| crystal | space group | case | lab value | theory | remark | result |
|---|---|---|---|---|---|---|
| ordered BeSe$_{0.8}$S$_{0.2}$ | I$\bar{4}$m2 | temperature: 300 | - | r2SCAN+rVV10 | - | max. principal κ$_{L}$ (300 K, BTE, r2SCAN) 75.74 W/m·K; average LTC at 300 K excluding isotope scattering, from r2SCAN Boltzmann transport calculations 99.03 W/m·K; four-phonon contribution to the total scattering rate of heat-carrying phonons at 300 K (BTE, r2SCAN) 5.3 %; r2SCAN BTE mean free path Λ$_{50}$ at 50% thermal conductivity accumulation at 300 K 143.3 nm; BTE-calculated LTC along the a axis at 300 K using r2SCAN 75.74 W/m·K; κ$_{ph}$(300 K) parallel to b from the Peierls–Boltzmann equation at the r²SCAN level 75.74 W/m·K |
| Hf$_{2}$CO$_{2}$ | P$\bar{3}$m1 | - | - | r²SCAN | - | density ρ 11.42 g/cm³; ΔE vs. competing phases 166 meV atom⁻¹; cohesive energy 7.75 eV atom⁻¹ |
| OsV$_{2}$N$_{6}$H$_{6}$ | P6$_{3}$/mcm | - | - | r2SCAN+rVV10 | - | formation energy -0.53 eV atom⁻¹ |
| Cs$_{2}$NaPt$_{3}$RhTe$_{6}$ | R$\bar{3}$m | - | - | r2SCAN+rVV10 | - | net magnetic moment μ 0.00 μ_B/atom |
| Zr$_{3}$O$_{3}$N$_{2}$ | Cmcm | - | - | HSE06 | - | calculated smallest direct gap 4.21 eV |
| CdTe (cadmium telluride) | - | - | formation enthalpy = -92.5 kJ/mol, or -0.479 eV/atom (single crystal, 298 K) | HSE06 | - | formation energy -0.59 eV atom⁻¹ |
| K$_{5}$Na$_{2}$LiSi$_{8}$ (potassium sodium lithium silicide) | Pbca | - | - | r²SCAN | - | max. principal κ$_{L}$ (300 K, BTE, r2SCAN) 0.49 W/m·K |
| GeSe$_{2}$ | Ibam | - | GeSe2 (P21/c): band gap = 2.5 eV (crystalline); GeSe2 (amorphous): optical gap = 2.1 eV (298 K) | HSE06 | - | calculated smallest direct gap 2.05 eV; calculated E$_{gap}$ with SO coupling 1.82 eV |
| Cr5O12 | P213 | - | - | r2SCAN+U | - | net magnetic moment μ 0.00 μ_B/atom |
| K3Ni2SbO6 | C2/m | - | - | r2SCAN+U | - | net magnetic moment μ 0.00 μ_B/atom |
| CdTe$_{4}$ (cadmium telluride) | P3$_{1}$21 | - | - | r2SCAN+rVV10 | - | net magnetic moment μ 0.00 μ_B/atom |
| MgInAlS$_{4}$ (magnesium indium aluminum sulfide) | I$\bar{4}$ | - | - | r²SCAN | - | rigidity modulus 20 GPa |
| TiNb$_{3}$Te$_{3}$I$_{5}$ | Cm | - | - | r2SCAN+rVV10 | - | bulk modulus 44 GPa |
| Sc2Pd4PbGe | P4/mmm | spin-orbit: if heavy | - | Eliashberg theory (on r2SCAN's linear response, with PBEsol's spin-orbit correction) | - | intrinsic coherence length ξ$_{0}$ (r²SCAN, SOC-corrected where applicable) 96 nm; spread of the SC gap Δ(k) over the FS (r2SCAN, incl. any SOC correction) 49 %; r2SCAN λ⟨ω²⟩ with spin-orbit correction where applied 82 meV² |
| CdSn$_{2}$I$_{6}$ (cadmium tin iodide) | C2/m | - | - | r2SCAN+rVV10 | - | rigidity modulus 8 GPa; tensile modulus 20 GPa |
| RbPbF3 | R3c | (01-12) surface | - | r²SCAN | - | specific surface energy 0.14 J/m2 |
| LiMgCr(PO$_{4}$)$_{2}$ | Cm | temperature: 300 | - | Boltzmann equation in r2SCAN+U | without scattering by spins | κ$_{l}$,avg at T = 300 K from r²SCAN+U 9.50 W/m·K; smallest principal value of the lattice thermal conductivity tensor at 300 K from the Boltzmann transport equation with r²SCAN+U 6.39 W/m·K; ratio of maximum to minimum directional lattice thermal conductivity at 300 K from the Boltzmann transport equation with r2SCAN+U 1.77 |
| KMgPO$_{4}$ | P6$_{3}$ | - | - | PBEsol | - | density ρ 2.52 g/cm³ |
| ordered ReSe0.5S1.5 | No. 2 | (1 0 0) slab | - | r2SCAN+rVV10 | - | E$_{vac}$ − E$_{VBM}$ 5.87 eV |
| ThAl$_{3}$C$_{3}$ (thorium aluminum carbide) | P6$_{3}$/mmc | - | - | r²SCAN | - | calculated band gap 0.00 eV |
| Pb$_{3}$Sb$_{4}$O$_{9}$ | R3 | - | - | r²SCAN | - | calculated smallest direct gap 2.82 eV; calculated E$_{gap}$ with SO coupling 2.53 eV |
| RbMnP (rubidium manganese phosphide) | P4/nmm | - | - | Boltzmann equation in r2SCAN+rVV10 | - | off-diagonal share of the lattice thermal conductivity at 300 K from r2SCAN Boltzmann transport 1.00 %; ratio of the largest to the smallest principal lattice thermal conductivity at 300 K in r2SCAN with van der Waals interactions 4.3; mean phonon Γ/ω (r2SCAN+vdW, 300 K) 1.0 % |
| La$_{4}$IrO$_{7}$ (lanthanum iridium oxide) | C2/m | - | - | Meep, on r2SCAN | - | contrast of the reticle's dense line/space pattern 99.8 %; mask's best-focus shift between two pitches 14.9 nm |
| La$_{4}$ScGaAl$_{2}$O$_{12}$ | R$\bar{3}$ | - | - | r²SCAN | - | net magnetic moment μ 0.00 μ_B/atom |
| V$_{4}$NiB$_{4}$ (vanadium nickel boride) | C2/m | - | - | r²SCAN | - | bulk modulus 282 GPa |
| K8SnSb4 | Fd-3m | - | - | r²SCAN | - | rigidity modulus 8 GPa; tensile modulus 21 GPa |
| intermetallic TiCu$_{3}$ | P4/nmm | - | - | r²SCAN | - | formation energy -0.03 eV atom⁻¹ |
| MgGa$_{2}$SnAs$_{4}$ (magnesium gallium tin arsenide) | I$\bar{4}$2m | - | - | r2SCAN's bands fitted to HSE06's (with spin-orbit coupling) | - | SOC-included HSE06 gap of the input bands 1.10 eV |
| pyrargyrite Ag3SbS3 | R3c | - | density = 5.85 g/cm³ (pyrargyrite, 298 K) | r2SCAN+rVV10 | - | density ρ 5.86 g/cm³; ΔE vs. competing phases 15 meV atom⁻¹; cohesive energy 3.27 eV atom⁻¹ |
| ordered ZnAs$_{0.5}$P$_{0.5}$ | Pca2$_{1}$ | - | - | r²SCAN | - | density ρ 5.38 g/cm³; ΔE vs. competing phases 45 meV atom⁻¹; cohesive energy 2.52 eV atom⁻¹ |
| B$_{12}$O$_{15}$N$_{2}$ | R32 | - | - | HSE06 | - | volume 14.2 Å3/atom |
| intermetallic AgCdZn$_{2}$ | Cmcm | - | - | r²SCAN | - | bulk modulus 88 GPa |